Q: What does LDA give for a neutral nickel vacancy defect (next to 3 Ni and 3 Se) in CuNiSe2 (P3m1, No. 156) (36 atoms/cell)?
A: The near-Fermi-level density of states (DOS, window half-width ≈ 0.4 eV) is 0.575 states/eV per atom.

Q: What does r2SCAN+rVV10 give for a neutral B vacancy in YNi2B2C (I4/mmm) (30-atom cell)?
A: The near-Fermi-level density of states (DOS, window half-width ≈ 0.4 eV) is 0.299 states/eV per atom.

Task: estimate the rev-vdW-DF2 result for a neutral niobium-on-tantalum antisite in ordered Ta0.25Nb0.75N (Pmm2, No. 25) (32 atoms/cell).
Answer: near-Fermi-level density of states (DOS, window half-width ≈ 0.4 eV) 0.203 states/eV per atom

Q: What does LAK give for GaAlNAs (P3m1)?
A: The near-Fermi-level density of states (DOS, window half-width ≈ 0.4 eV) is 0.056 states/eV per atom.

Task: estimate the GFN1-xTB (tight binding) result for a niobium dopant on a titanium site in 1T-titanium diselenide ((0001)-oriented, in-plane biaxial strain of -3.6%, 1 of 9 sites doped) (remark: doubtful: it relaxed to a cell whose proportions differ from the given one's by over 8%).
Answer: near-Fermi-level density of states (DOS, window half-width ≈ 0.4 eV) 0.854 states/eV per atom

Q: What does GGA-PBE give for a germanium dopant on a phosphorus site in ordered TaAs0.5P0.5 (Imm2, No. 44) (1 out of 9) (remark: doubtful: the average over energy may be far from the value at the Fermi level itself, and can even change the other way)?
A: The near-Fermi-level density of states (DOS, window half-width ≈ 0.4 eV) is 0.224 states/eV per atom.

Task: estimate the GGA-PBEsol result for a tungsten dopant on a niobium site in NbV3O8 (C2/m, No. 12) (1 out of 4).
Answer: near-Fermi-level density of states (DOS, window half-width ≈ 0.4 eV) 0.519 states/eV per atom, DOS spin polarization near E_F 76.75 %, net spin magnetic moment per cell 16.82 μB and highest spin magnetic moment among all atomic sites 1.073 μB

Q: What does optB88-vdW give for an arsenic dopant on a silicon site (site 1 of 4) in ordered TiSi0.5Ge0.5 (Pm, No. 6) (1 out of 8)?
A: The near-Fermi-level density of states (DOS, window half-width ≈ 0.4 eV) is 0.589 states/eV per atom.

Task: estimate the GGA-PBEsol result for a boron dopant on a carbon site (next to 6 Hf) in HfNbAlC (P-3m1, No. 164) (1 out of 8).
Answer: near-Fermi-level density of states (DOS, window half-width ≈ 0.4 eV) 0.370 states/eV per atom

Q: What does WC give for PtNiSi2 (P4mm, No. 99)?
A: The near-Fermi-level density of states (DOS, window half-width ≈ 0.4 eV) is 0.255 states/eV per atom.

Task: estimate the GGA-PBE result for a neutral niobium vacancy defect in ordered Ta0.75Nb0.25C (P-6m2, No. 187) (32 atoms/cell).
Answer: near-Fermi-level density of states (DOS, window half-width ≈ 0.4 eV) 0.313 states/eV per atom

Q: What does GGA-PBE give for BaFe2S3 (Cmcm, No. 63) (remark: doubtful)?
A: The near-Fermi-level density of states (DOS, window half-width ≈ 0.4 eV) is 0.657 states/eV per atom.

Task: estimate the revTPSS result for TiZrCN (P4mm, No. 99).
Answer: near-Fermi-level density of states (DOS, window half-width ≈ 0.4 eV) 0.263 states/eV per atom

Task: estimate the GGA-PBE result for a neutral tin-on-silicon antisite (site 2 of 2) in ordered Sn0.25Si0.25Ge0.5 (R3m, No. 160) (32 atoms/cell).
Answer: near-Fermi-level density of states (DOS, window half-width ≈ 0.4 eV) 0.081 states/eV per atom

Q: What does GGA-PBEsol give for ordered Hf0.25Ti0.75Si2 (C222, No. 21)?
A: The near-Fermi-level density of states (DOS, window half-width ≈ 0.4 eV) is 0.341 states/eV per atom.

Task: estimate the GGA-PBE result for an oxygen dopant on a carbon site (next to 3 Nb and 2 Ta) in ordered Ta0.5Nb0.5C (P-6m2, No. 187) (6.25% O doping).
Answer: near-Fermi-level density of states (DOS, window half-width ≈ 0.4 eV) 0.431 states/eV per atom

Task: estimate the GGA-PBEsol result for a palladium dopant on a platinum site in L10 PtZn (P4/mmm, No. 123) (12.5% Pd doping).
Answer: near-Fermi-level density of states (DOS, window half-width ≈ 0.4 eV) 0.206 states/eV per atom

Q: What does GGA-PBE give for Cd substituting for Zn in B2 MnZn (Pm-3m) (1 in 16)?
A: The near-Fermi-level density of states (DOS, window half-width ≈ 0.4 eV) is 0.605 states/eV per atom, the net spin magnetic moment per cell is 0.000 μB and the highest spin magnetic moment among all atomic sites is 3.360 μB.

Q: What does r²SCAN give for ordered Si0.5Ge0.25Sn0.25 (R3m, No. 160)?
A: The near-Fermi-level density of states (DOS, window half-width ≈ 0.4 eV) is 0.058 states/eV per atom.

Task: estimate the optB88-vdW result for Cl substituting for S (site 2 of 3) in Sn2S3Te (P3m1) (1 in 12).
Answer: near-Fermi-level density of states (DOS, window half-width ≈ 0.4 eV) 0.442 states/eV per atom

Q: What does GGA-PBE give for a silicon dopant on an indium site in SbIn2Bi3 (P-6m2, No. 187) (1 out of 8)?
A: The near-Fermi-level density of states (DOS, window half-width ≈ 0.4 eV) is 0.574 states/eV per atom.

Task: estimate the GGA-PBEsol result for Ge substituting for As in Sr2AsH (P4/mmm) (under -1% of biaxial strain in the (001) plane (on the ordered crystal's own axes), 1 in 8).
Answer: near-Fermi-level density of states (DOS, window half-width ≈ 0.4 eV) 0.106 states/eV per atom

Task: estimate the PBE+D3(BJ) result for a neutral selenium vacancy defect in 2H-tantalum diselenide (P6_3/mmc, No. 194) (24 atoms/cell) (remark: doubtful).
Answer: near-Fermi-level density of states (DOS, window half-width ≈ 0.4 eV) 0.502 states/eV per atom

Task: estimate the LDA result for Nb3WS5Te3 (Cm) (remark: doubtful).
Answer: near-Fermi-level density of states (DOS, window half-width ≈ 0.4 eV) 0.580 states/eV per atom